Calculated properties

At the rev-vdW-DF2//r²SCAN+rVV10 level, the etch step (*O)SiF3 + HF(g) + H2O(g) → *OH + H2O(g) + SiF4(g) (HF breaking the last Si-O back bond, with H2O as the proton's relay; once the site has reacted with 2 HF) on amorphous SiO2 surface with 1.4 free OH/nm² (at the Si that starts bonded to F at 1.56, F at 1.57, F at 1.58 and O at 1.59 Å, whose 1.59 Å bond breaks, 1.45 nm² cell) (remark: r2SCAN+rVV10 missed its lab check on barriers; one patch of a glass that a learned potential made; one site of one small amorphous model; the surface is metastable, as it has a lower form) shows an activation barrier relative to the adsorbed reactants of 0.47 eV, a TS energy relative to isolated reactants of -0.76 eV, a reverse barrier from the adsorbed products of 0.32 eV and an overall activation energy (maximum energy rise from any state to any later state, desorption included) of 1.21 eV.

According to HSE06-D3(BJ)//r²SCAN+rVV10 with a ωB97M-V cluster correction, the etch step (*Ge)2(*GeI)GeI + H2O(g) → (*Ge)2(*GeI)Ge(OH) + HI(g) (H2O replacing I) on Ge(100)-(2×1), with one I on each dimer atom (1.28 nm² cell) (remark: r2SCAN+rVV10 missed its lab check on barriers) has an activation barrier relative to the adsorbed reactants of 1.27 eV, a TS energy relative to isolated reactants of 0.96 eV, a reverse barrier from the adsorbed products of 0.50 eV and an overall activation energy (maximum energy rise from any state to any later state, desorption included) of 1.27 eV.

At the RPBE//r²SCAN+rVV10 level, the reaction Ga(CH3)2* + H* → GaCH3* + CH4(g) (elimination from an adsorbed fragment; the group's CH3 leaves with the other site's H, and its Ga atom bonds to that site) at two bonded surface atoms (Si-Ga(CH3)2 and Si-H) on otherwise H-covered Si(110) (1.25 nm² cell) (remark: not checked against measurements) shows an Ea of 2.00 eV and a reverse barrier from the adsorbed products of 1.35 eV.